Computed values

HSE06-D3(BJ)//r2SCAN+rVV10 predicts that the reaction CoI2* → Co vacancy + CoI2(g) at a top Co atom (originally bonded to 5 Cl) on (10-14) surface of CoCl2 (cell area 1.49 nm²) (remark: not checked against measurements) has an etch product desorption energy of 3.07 eV.

rev-vdW-DF2//r2SCAN+rVV10 gives the reaction YCl3* → Y vacancy + YCl3(g) at a top Y atom (originally bonded to 8 F) on (010) surface of YF3 (cell area 1.66 nm²) (remark: not checked against measurements) an etch product desorption energy of 5.39 eV.

HSE06-D3(BJ)//r2SCAN+rVV10 gives the reaction AlI3* → Al vacancy + AlI3(g) at a top Al atom (originally bonded to 3 F and 3 O) on fluorinated α-Al2O3(0001) with 10.2 F/nm² (1.37 nm² cell of a rebuilt version of the surface) (remark: not checked against measurements; a state may be metastable; the starting site has a lower form; the surface has many rebuilt forms, and lower ones may exist) an etch product desorption energy of 3.86 eV.

rev-vdW-DF2//r2SCAN+rVV10 gives the reaction NiCl2(NMe3)2* + 2 H* (on O) → Ni vacancy holding 2 H + NiCl2(NMe3)2(g) at a top Ni atom (originally bonded to 5 O) on bare NiO(100) (1.38 nm² cell) (remark: not checked against measurements) an etch product desorption energy of 1.73 eV.

HSE06-D3(BJ)//r2SCAN+rVV10 predicts that the reaction Zr(NMe2)* + 3 F* → ZrF3(NMe2)(g) at the added Zr atom (originally bonded to 6 F) on β-ZrF4(100) with one additional formula unit of ZrF4 (cell area 1.54 nm²) (remark: not checked against measurements) has an etch product desorption energy of 2.01 eV.

HSE06-D3(BJ)//r2SCAN+rVV10 gives the reaction Hf(HCOO)4* → Hf vacancy + Hf(HCOO)4(g) at a top Hf atom (originally bonded to 6 F) on HfF4(100) (1.52 nm² cell) (remark: not checked against measurements; a state may be metastable) an etch product desorption energy of 4.28 eV.

RPBE//r2SCAN+rVV10 predicts that the reaction Al(Me2amd)3* → Al vacancy + Al(Me2amd)3(g) (Me2amd = N,N'-dimethylacetamidinate) at a top Al atom (originally bonded to 5 F) on α-AlF3(01-12) at its fivefold site (1.92 nm² cell) (remark: not checked against measurements; a state may be metastable) has an etch product desorption energy of -0.11 eV.

RPBE//r2SCAN+rVV10 gives the reaction Ga(tfac)* + 2 F* → Ga vacancy + GaF2(tfac)(g) (tfac = trifluoroacetylacetonate) at a top Ga atom (originally bonded to 3 F and 2 O) on (010) surface of fluorinated β-Ga2O3, 11.6 F atoms/nm² (cell area 1.37 nm²) (remark: not checked against measurements; a state may be metastable; the surface is metastable, as it has a lower form) an etch product desorption energy of 1.33 eV.

rev-vdW-DF2//r2SCAN+rVV10 gives the reaction LaH3* → La vacancy + LaH3(g) at a top La atom (originally bonded to 9 F) on (0001) surface of LaF3 (cell area 1.33 nm²) (remark: not checked against measurements) an etch product desorption energy of 6.17 eV.

ωB97M-V//r2SCAN+rVV10 predicts that the reaction InCl3(NH3)* + 3 H* (on O) → In vacancy holding 3 H + InCl3(NH3)(g) at a top In atom (originally bonded to 5 O) on clean bixbyite In2O3(111) (cell area 1.78 nm²) (remark: not checked against measurements; a state may be metastable; the last uptake includes an O atom's return to its site) has an etch product desorption energy of 2.96 eV.

HSE06-D3(BJ)//r2SCAN+rVV10 gives the reaction Ni(dmae)2* → Ni vacancy + Ni(dmae)2(g) (dmae = 2-dimethylaminoethoxide) at a top Ni atom (originally bonded to 5 Cl) on (10-14) surface of NiCl2 (cell area 1.44 nm²) (remark: not checked against measurements; another spin state is close in energy) an etch product desorption energy of 4.10 eV.

ωB97M-V//r2SCAN+rVV10 predicts that the reaction Zn(dmae)2* → Zn vacancy + Zn(dmae)2(g) (dmae = 2-dimethylaminoethoxide) at a top Zn atom (originally bonded to 4 F and 1 O) on fluorinated wurtzite ZnO(10-10), with 11.9 F per nm² (1.34 nm² cell) (remark: not checked against measurements; the surface is metastable, as it has a lower form) has an etch product desorption energy of 3.68 eV.

r2SCAN+rVV10 gives the reaction Zr(HCOO)4* → Zr vacancy + Zr(HCOO)4(g) at a top Zr atom (originally bonded to already come out onto the surface, 6.4 Å from its site, and has 6 F) on fluorinated monoclinic ZrO2(-111), with 18.0 F per nm² (in a rebuilt form of the surface, 1.33 nm² cell) (remark: not checked against measurements; includes a rearrangement of the surface; the surface has many rebuilt forms, and lower ones may exist; the surface is metastable, as it has a lower form) an etch product desorption energy of 3.96 eV.

RPBE//r2SCAN+rVV10 predicts that the reaction Hf(C2H5)2* + 2 F* → Hf vacancy + HfF2(C2H5)2(g) at a top Hf atom (originally bonded to 5 F and 1 O) on amorphous-phase HfO2, θ(F) = 6.7 nm⁻² (cell area 1.19 nm²) (remark: not checked against measurements; a state may be metastable; one patch of a glass that a learned potential made; the surface is metastable, as it has a lower form) has an etch product desorption energy of 0.83 eV.

RPBE//r2SCAN+rVV10 gives the reaction Ga(acac)* + 2 F* → Ga vacancy + GaF2(acac)(g) at a top Ga atom (originally bonded to 5 F) on GaF3(01-12) at its fivefold site (2.01 nm² cell) (remark: not checked against measurements) an etch product desorption energy of 1.72 eV.

RPBE//r2SCAN+rVV10 predicts that the reaction Mg(HCOO)* + F* → Mg vacancy + MgF(HCOO)(g) at a top Mg atom (originally bonded to 5 F) on (110) surface of MgF2 (cell area 1.58 nm²) (remark: not checked against measurements) has an etch product desorption energy of 3.95 eV.